Simulation summary

The (221) surface of GeU3 [#221] was studied in r2SCAN, where its surface energy equals 1.5 J/m².
Within r2SCAN, MgO3Sn2 [#62] is found to have a density of 5.47 g/cm³, an energy above competing phases of 101 meV/atom and a cohesive energy of 4.62 eV/atom.
Within r²SCAN+U, AsBiCoO5 [#2] is found to have a largest atomic moment of 2.60 μB, a magnetisation of 0.00 T and a lead of parallel spins over the best other order of -4 meV per magnetic atom.
Within HSE06, La2Ru2Y3 [#15] is found to have a density of 6.40 g/cm³ and an energy above competing phases of -15 meV/atom.
Within r²SCAN+rVV10, In7La3Pt4 [#12] is found to have a computed band gap of 0.0 eV.
Ba8N8O16Ta7W [#99] was studied in r2SCAN, where its shear modulus equals 90 GPa and its Young's modulus equals 220 GPa.
Within the study of adsorption in HSE06+D4 (starting from r²SCAN's structures), the (10-10) surface of InTi3N2 [P63/mmc] is found to have an adsorption energy of H by HSE06+D4 of -0.64 eV, an adsorption energy of OH by HSE06+D4 of -1.64 eV and an adsorption energy of H less that of OH by HSE06+D4 of 1.00 eV.
Within r²SCAN, against HSE06's band edges, interstitial F in Ba4O10Ti3 [#42] is found to have a defect's donor level, below the conduction-band bottom of 3.04 eV and a defect's acceptor level, above the valence-band top of 0.80 eV.
BiS6Y3 [#11] was studied in HSE06, where its computed band gap equals 2.6 eV.
BFe5Si2 [#140] (double counting: fixed, kelvin: 600) was studied in r²SCAN+DMFT at 600 K with a fixed double counting, where its magnetic ions' share of the states at the poorer edge of the gap by DMFT, taken as 0 if there is no gap or a wide band sets it equals 0.00 %.
Y2MnSi2 [C2/m] was studied in r2SCAN, where its bulk modulus equals 88 GPa.
The (111) surface of Be2CuRu [#123] was studied in r2SCAN, where its surface energy equals 2.5 J/m².